Relaxed structures from a DFT study of N on O's site near the interface of Al2O3 on Al0.25Ga0.75N(0001)

They can include metastable forms and reference structures, such as a clean host or a free molecule. Learned potentials proposed many of the starting structures, and made any amorphous part.

A periodic cell (Al142Ga112H8N151O157, charge +4, net moment 1 μB), relaxed in HSE06:
570
Lattice="11.037 11.47 0 -11.92 11.47 0 -0.3357 -0.4538 23.5157" pbc="T T T"
N -8.448 12.339 0.028
N 3.033 12.365 0.018
N -6.376 14.65 0.035
N 5.122 14.651 0.038
N 2.506 4 0.142
N -0.55 4.798 0.131
N -3.661 5.498 0.059
N 0.783 10.093 0.064
N 2.069 15.481 0.116
N -0.987 16.263 0.149
N -4.104 16.961 0.069
N 0.345 21.55 0.073
N 0.345 1.68 0.211
N 4.695 6.297 0.204
N -4.586 8.594 0.176
N 6.902 8.596 0.191
N -7.559 9.318 0.249
N -0.1 13.154 0.203
N -3.215 13.872 0.168
N 8.269 13.87 0.155
N 4.242 17.758 0.203
N 1.718 7.082 0.288
N -1.463 7.847 0.33
N 3.928 9.334 0.263
N -2.387 10.925 0.325
N 9.105 10.921 0.344
N -5.406 11.633 0.317
N 6.083 11.634 0.326
N 1.271 18.55 0.293
N -1.904 19.311 0.343
Al -6.769 12.917 0.735
Al 4.722 12.931 0.732
Ga -9.752 13.644 0.738
Ga 1.727 13.656 0.725
Ga -4.593 15.183 0.7
Ga 6.894 15.192 0.691
Ga -1.015 3.005 0.761
Ga 4.292 4.473 0.779
Ga 1.199 5.26 0.822
Ga -1.933 6.003 0.813
Ga -4.961 6.764 0.776
Ga 6.517 6.77 0.791
Ga -8.928 10.612 0.777
Ga 2.545 10.631 0.767
Ga -0.542 11.337 0.806
Ga -1.457 14.464 0.769
Ga 3.867 15.931 0.771
Ga 0.771 16.726 0.826
Ga -2.372 17.469 0.83
Ga -0.973 22.81 0.823
Al 3.466 7.579 0.86
Ga 0.335 8.351 0.853
Ga -2.838 9.095 0.898
Ga 8.647 9.099 0.917
Al -5.838 9.832 0.858
Al 5.648 9.841 0.872
Al -3.658 12.184 0.886
Al 7.83 12.193 0.892
Al 3.026 19.038 0.859
Ga -0.105 19.817 0.869
N -0.966 2.966 2.712
N 4.309 4.491 2.732
N -4.965 6.794 2.732
N 6.516 6.797 2.744
N 3.395 7.558 2.745
N -5.831 9.884 2.743
N -8.933 10.661 2.73
N 2.548 10.665 2.726
N -0.536 11.363 2.747
N -6.758 12.861 2.672
N 4.728 12.86 2.677
N -9.77 13.636 2.71
N 1.711 13.636 2.697
N -1.409 14.432 2.713
N -4.534 15.194 2.69
N 6.952 15.193 2.688
N 3.872 15.955 2.727
N 2.952 19.025 2.741
N 1.233 5.301 2.77
N -1.875 6.009 2.764
N 0.387 8.301 2.794
N -2.765 9.084 2.812
N 8.717 9.088 2.831
N 5.655 9.887 2.756
N 10.945 11.367 2.762
N -3.689 12.145 2.759
N 7.797 12.15 2.77
N 0.795 16.767 2.77
N -2.318 17.479 2.779
N -0.057 19.772 2.806
Ga 2.542 3.974 3.35
Al -5.426 11.644 3.333
Al 6.06 11.649 3.343
Al -8.483 12.396 3.34
Al 3.001 12.397 3.336
Ga -0.073 13.156 3.346
Ga -3.192 13.934 3.341
Ga -6.294 14.657 3.318
Ga 5.197 14.66 3.32
Ga 2.112 15.437 3.342
Ga 0.362 1.697 3.36
Ga -0.536 4.745 3.383
Ga -3.653 5.5 3.355
Ga 4.746 6.282 3.361
Al 1.677 7.042 3.381
Ga -1.417 7.801 3.378
Ga -4.534 8.573 3.4
Ga 6.946 8.577 3.413
Ga -7.615 9.359 3.353
Ga 3.865 9.364 3.355
Ga 0.805 10.107 3.393
Ga -2.32 10.88 3.383
Ga 9.161 10.89 3.401
Ga 8.291 13.945 3.355
Ga -0.972 16.208 3.378
Ga -4.099 16.968 3.364
Ga 4.309 17.747 3.354
Al 1.24 18.511 3.376
Ga -1.857 19.275 3.392
Ga 0.364 21.583 3.403
N -5.395 11.638 5.234
N 6.095 11.634 5.249
N 0.326 1.718 5.32
N -2.682 2.47 5.316
N 2.557 3.972 5.305
N -0.537 4.702 5.345
N -3.656 5.536 5.311
N -6.674 6.304 5.316
N 4.807 6.307 5.325
N 1.681 7.027 5.283
N -1.431 7.827 5.331
N -7.63 9.377 5.305
N 3.858 9.377 5.313
N -10.64 10.122 5.349
N 0.841 10.112 5.34
N -2.294 10.825 5.335
N -8.506 12.361 5.258
N 2.979 12.357 5.258
N -0.107 13.174 5.304
N -3.128 13.928 5.296
N -6.273 14.674 5.275
N 5.218 14.674 5.282
N 2.123 15.433 5.293
N -0.975 16.163 5.341
N -4.1 17.005 5.327
N 1.24 18.5 5.272
N -4.482 8.553 5.352
N 6.999 8.554 5.369
N 9.185 10.833 5.359
N -1.873 19.305 5.352
Ga 2.112 2.189 5.942
Al -0.961 2.956 5.944
Ga -4.047 3.728 5.912
Ga 4.331 4.496 5.889
Ga -1.861 6.018 5.918
Al -4.933 6.797 5.903
Al 6.539 6.804 5.91
Ga -8.034 7.574 5.917
Ga 3.44 7.575 5.921
Ga 0.358 8.315 5.931
Al -2.732 9.072 5.919
Al 8.74 9.084 5.93
Ga -5.834 9.857 5.905
Ga 5.648 9.86 5.923
Al -8.912 10.627 5.922
Al 2.564 10.62 5.918
Ga -0.518 11.37 5.941
Ga -3.625 12.129 5.901
Ga 7.857 12.15 5.921
Ga -6.734 12.887 5.894
Ga 4.753 12.889 5.894
Ga 1.674 13.654 5.934
Al -1.402 14.401 5.91
Ga -4.498 15.175 5.883
Ga 3.895 15.965 5.889
Ga 0.812 16.716 5.921
Ga -2.294 17.484 5.9
Ga -0.066 19.793 5.923
Ga -0.072 -0.083 5.958
Ga 1.235 5.247 5.952
N 4.303 4.486 7.843
N -4.917 6.796 7.792
N 6.56 6.804 7.82
N -2.7 9.081 7.818
N 8.761 9.095 7.849
N -8.884 10.607 7.827
N 2.597 10.589 7.824
N -1.394 14.335 7.82
N -4.46 15.131 7.837
N 3.858 15.95 7.84
N -0.023 -0.054 7.924
N 2.092 2.228 7.927
N -0.951 2.904 7.859
N -4.01 3.691 7.87
N 1.283 5.218 7.939
N -1.833 6 7.864
N -8.023 7.613 7.881
N 3.466 7.612 7.891
N 0.377 8.297 7.885
N -5.87 9.865 7.855
N 5.625 9.858 7.893
N -0.473 11.392 7.9
N -3.614 12.148 7.86
N 7.871 12.172 7.887
N -6.736 12.907 7.851
N 4.758 12.896 7.851
N 1.653 13.691 7.926
N 0.863 16.688 7.897
N -2.255 17.463 7.862
N -0.044 19.779 7.882
Ga -6.685 6.288 8.398
Ga 4.778 6.28 8.406
Ga -4.491 8.608 8.422
Al -3.145 13.88 8.414
Ga -6.265 14.687 8.429
Ga 5.223 14.69 8.422
Ga -0.931 16.132 8.401
Ga -4.054 16.941 8.362
Ga -1.815 19.277 8.429
Al 0.364 1.699 8.525
Al -2.696 2.446 8.456
Al 2.603 3.965 8.485
Ga -0.541 4.715 8.507
Ga -3.609 5.514 8.46
Ga 1.705 7.042 8.509
Ga -1.395 7.78 8.494
Ga 6.983 8.611 8.463
Al -7.594 9.377 8.46
Al 3.888 9.372 8.473
Ga -10.63 10.092 8.525
Ga 0.833 10.075 8.517
Ga -2.26 10.865 8.476
Ga 9.227 10.899 8.479
Ga -5.393 11.648 8.482
Ga 6.098 11.652 8.507
Ga -8.496 12.39 8.505
Ga 2.995 12.373 8.48
Al -0.075 13.125 8.497
Al 2.163 15.438 8.478
Ga 1.271 18.499 8.507
N -2.656 2.458 10.346
N -6.669 6.265 10.32
N -3.109 13.891 10.303
N -4.049 16.934 10.32
N 2.709 3.984 10.41
N -3.632 5.524 10.414
N 4.84 6.264 10.361
N -1.377 7.746 10.446
N -4.508 8.691 10.359
N -7.593 9.422 10.361
N 3.903 9.411 10.382
N -2.233 10.865 10.427
N 9.267 10.878 10.43
N -5.428 11.671 10.446
N -0.084 13.11 10.449
N -6.261 14.734 10.383
N 5.206 14.714 10.363
N 2.232 15.458 10.43
N -0.949 16.084 10.365
N -1.791 19.233 10.397
N 0.352 1.702 10.48
N -0.555 4.7 10.49
N 1.756 7.022 10.501
N 6.977 8.651 10.524
N -10.585 10.039 10.511
N 0.884 10.024 10.488
N 6.077 11.647 10.481
N 2.986 12.336 10.455
N -8.512 12.371 10.486
N 1.285 18.461 10.524
Ga -2.256 17.421 10.757
Ga -5.307 18.261 10.824
Ga -4.031 3.705 10.908
Ga 1.279 5.196 10.908
Ga -4.933 6.862 10.945
Ga -7.926 7.6 10.935
Ga 3.552 7.601 10.948
Ga -4.452 15.119 10.888
Al -0.978 2.938 11.045
Ga -2.697 9.09 10.98
Al -5.844 9.905 10.969
Ga -6.752 12.975 11.016
Ga 4.738 12.961 11
Ga 1.698 13.661 10.971
Al -1.424 14.334 10.951
Al -7.48 16.01 11.001
Al 4.002 16.016 10.952
Ga 0.803 16.644 10.965
Ga -3.078 20.574 10.952
Ga 2.128 2.236 11.069
Ga 0.374 8.241 11.137
Al 5.603 9.92 11.057
Al -8.876 10.614 11.118
Al 2.574 10.59 11.089
Ga -11.919 11.333 11.116
Ga -0.474 11.257 11.15
Ga -3.607 12.117 11.052
Ga 7.894 12.155 11.062
Ga -0.04 19.72 11.127
Ga -1.907 6.005 11.167
H -3.606 12.139 12.594
H 7.966 12.128 12.604
O 1.247 4.993 12.747
O -4.822 7.354 12.709
O -7.464 7.536 12.71
O 4.094 7.515 12.748
O -6.067 9.952 12.721
O 6.95 14.791 12.741
O 4.41 16.199 12.713
O -2.486 17.159 12.669
O -2.367 8.954 12.804
O 5.295 9.966 12.816
O 4.377 13.42 12.845
O -1.456 14.288 12.777
O -4.461 14.852 12.769
O -7.067 16.267 12.785
O -4.396 18.325 12.784
O -2.601 20.547 12.794
O -1.021 2.972 12.877
O 2.573 10.778 12.883
O -8.81 10.862 12.919
O -7.102 13.561 12.851
O 1.53 13.861 12.919
O 0.364 16.458 12.856
O 1.927 2.423 13.013
O -2.443 6.11 13.002
O 0.278 7.87 13.047
O -0.242 10.728 12.973
O -11.595 10.913 12.958
O -0.148 19.396 13.107
N -3.609 17.28 13.279
Al -3.276 7.65 13.545
Al 0.123 14.788 13.517
Al 5.317 14.819 13.604
Al -6.12 14.88 13.642
Al -2.663 2.851 13.749
Al 0.544 3.585 13.694
Al -6.07 8.346 13.677
Al 3.763 17.551 13.683
Al 4.085 6.074 13.79
Al 0.871 6.375 13.797
Al -7.232 10.755 13.814
Al -3.008 14.401 13.775
Al -3.587 19.592 13.785
Al -1.078 20.908 13.844
Al 5.12 8.505 13.879
Al -0.889 9.176 13.933
Al 4.082 10.915 13.916
Al 2.961 13.612 13.937
Al 0.505 17.904 13.863
Al -8.515 13.694 13.976
Al 1.143 11.108 14.136
Al -10.244 11.349 14.188
O 2.176 17.619 14.424
O -0.346 5.324 14.559
O 2.506 6.247 14.63
O -3.144 12.842 14.635
O 8.273 12.757 14.646
O -4.465 8.603 14.728
O 6.943 8.723 14.717
Al -2.129 5.708 14.783
O 5.238 6.906 14.838
O -6.342 11.939 14.806
O 3.732 14.965 14.807
O -6.29 6.829 14.879
O -7.208 9.334 14.852
O 5.173 11.9 14.902
O 2.762 12.11 14.92
O -7.668 15.015 14.909
O -2.279 15.624 14.927
O -1.854 7.613 14.978
O 4.12 9.446 14.982
O -8.796 12.258 15.014
O 0.076 12.286 15.033
O -2.537 18.863 15.016
O 0.437 0.845 15.109
O -2.439 3.963 15.052
O 0.732 9.643 15.11
O -1.983 10.222 15.088
O 9.476 10.164 15.119
O 6.273 14.412 15.092
O -5.026 14.496 15.105
O 0.326 21.256 15.088
Al -1.685 11.925 15.214
Al -3.059 17.164 15.209
Al 9.734 11.938 15.305
O 0.275 14.822 15.257
O 0.901 3.385 15.434
Al -4.8 12.56 15.411
O -3.932 5.881 15.528
Al 6.64 12.64 15.5
O 0.078 17.536 15.624
Al -3.442 9.571 15.824
Al 7.971 9.679 15.946
Al -4.935 7.281 15.999
O -4.629 17.155 16
Al 6.459 7.294 16.113
Al -0.831 16.008 16.098
Al 1.825 17.775 16.147
Al -3.985 4.182 16.177
Al -0.126 4.773 16.323
Al 2.325 6.42 16.404
O -4.197 11.046 16.374
Al -7.397 12.252 16.357
Al 4.124 12.289 16.408
Al -7.499 9.005 16.526
O 7.294 11.123 16.51
Al 0.139 13.397 16.542
Al 3.847 15.37 16.541
Al 0.546 1.972 16.601
Al -4.823 15.427 16.597
O 1.943 19.51 16.605
O 0.686 6.254 16.738
Al 3.949 9.126 16.695
O -1.569 12.77 16.738
Al -7.768 15.316 16.671
Al 0.519 20.655 16.726
O -1.176 1.294 16.828
O -1.734 5.703 16.812
O 2.479 8.147 16.757
Al 0.932 9.127 16.773
Al -1.834 7.483 16.902
O 7.923 8.213 16.947
O -2.153 17.195 16.863
O -3.495 8.201 16.96
O -5.714 12.894 16.998
Al -2.34 18.971 17.016
O 5.719 12.905 17.099
O 3.329 13.772 17.116
O -6.2 7.955 17.187
O 5.242 7.973 17.25
O -8.145 13.698 17.205
O 5.42 15.93 17.194
O 2.624 16.59 17.151
O 3.161 5.166 17.297
O -0.724 8.824 17.301
O -7.545 10.664 17.261
O -1.126 20.221 17.276
O 3.96 10.758 17.375
O -0.624 14.922 17.493
O -6.251 15.758 17.492
O -0.22 3.45 17.553
O -3.415 15.157 17.622
O -3.018 3.731 17.662
Al -4.764 11.769 17.909
Al -2.294 13.823 17.931
Al -1.879 2.432 17.974
Al 6.692 11.861 18.033
O -10.441 12.821 18.044
O 1.055 12.809 17.982
O -9.962 9.813 18.316
O 1.524 9.837 18.346
Al -2.434 5.275 18.558
O -3.431 12.586 18.615
Al -2.896 16.7 18.613
O 8.037 12.646 18.717
Al 2.82 13.735 18.824
O -1.79 7.142 18.851
Al -6.455 7.581 18.904
Al -8.699 13.692 18.898
O -2.28 18.595 18.86
Al 5.005 7.611 19.004
Al -1.244 9.237 18.982
Al 5.401 16.024 19.026
Al -1.647 20.743 18.985
O -5.609 10.731 19.058
O 5.892 10.753 19.142
Al -10.411 11.395 19.114
Al 1.05 11.409 19.108
O 2.073 3.622 19.213
O -7.807 8.719 19.174
O 3.698 8.788 19.229
O -2.839 10.049 19.211
O 8.657 10.026 19.156
Al -7.426 10.556 19.203
O -0.667 10.95 19.185
O 1.635 15.089 19.18
Al 2.405 16.726 19.198
O 4.119 17.384 19.195
O 1.1 18.033 19.153
O -1.095 22.426 19.179
Al 2.83 5.264 19.286
O 4.548 5.954 19.349
O 1.613 6.6 19.337
Al 4.072 10.629 19.286
Al -0.186 14.87 19.324
Al -6.166 16.016 19.317
Al 0.25 3.41 19.355
O -1.37 13.557 19.447
O -1.308 16.339 19.435
O -0.925 2.101 19.494
O -0.868 4.878 19.479
Al 1.891 8.409 19.52
O -8.562 11.961 19.476
O 2.918 12.034 19.496
O 4.325 14.661 19.515
Al 1.443 19.835 19.48
O -4.003 5.14 19.556
Al -2.102 11.874 19.58
Al 9.404 11.917 19.587
O -4.436 16.556 19.575
Al -0.243 6.607 19.714
Al -4.413 9.617 19.719
Al 7.098 9.627 19.739
O -7.215 14.605 19.663
Al -0.713 18.059 19.724
O -5.048 8.034 19.785
O 6.469 8.036 19.794
O -0.372 19.894 19.93
O 0.076 8.46 19.957
O -10.367 11.082 21.02
O 1.108 11.141 21.022
O 2.526 16.575 21.133
O 0.509 3.568 21.225
O 2.983 5.052 21.2
O -7.542 10.489 21.171
O 3.948 10.552 21.203
O -5.228 13.502 21.243
O 6.25 13.483 21.216
O 0.075 15.042 21.197
O -9.471 8.531 21.303
O 2.021 8.607 21.333
O -2.665 12.014 21.29
O 8.837 11.999 21.3
O 2.93 13.712 21.427
Al 4.763 14.333 21.431
O -6.169 16.176 21.365
O 5.293 16.166 21.398
O -2.579 3.783 21.47
Al -3.934 5.055 21.508
O -0.714 6.302 21.462
O -4.287 9.683 21.485
O 7.239 9.671 21.5
O -8.617 13.633 21.452
Al -6.756 14.271 21.496
O -2.999 15.244 21.482
O -1.168 17.748 21.457
O -3.506 6.854 21.59
O -6.702 7.548 21.568
O 4.786 7.583 21.578
O -1.5 9.207 21.62
Al 0.439 9.533 21.637
Al -8.784 11.808 21.575
Al 2.698 11.876 21.566
Al -4.351 16.513 21.562
O -3.94 18.311 21.601
O -1.919 20.661 21.619
Al -0.928 4.482 21.744
Al -4.9 7.997 21.749
Al 0.011 20.967 21.655
Al 2.189 3.557 21.785
Al 6.597 8.003 21.77
Al -3.615 13.516 21.799
Al 7.863 13.521 21.779
Al 1.769 15.065 21.752
Al -1.352 15.928 21.78
Al 4.412 5.836 21.86
Al -7.859 8.893 21.905
Al 3.63 8.943 21.924
Al 3.971 17.285 21.86
Al -1.9 7.471 22.025
Al -2.774 10.401 22.024
Al 8.739 10.403 22.047
Al -2.339 18.933 22.042
H 0.001 1.202 22.708
H -0.442 12.675 22.7
H 1.355 6.646 22.785
H -5.708 11.153 22.81
H 5.778 11.163 22.818
H 0.914 18.119 22.79
